* free pair of neutral chromium and hafnium atoms, lowest electronic state found, relative to the separated-atom limit: scalar-relativistic CCSD(T) (remark: not checked against measurements) interaction energy (0.9 Å apart) 203.8 eV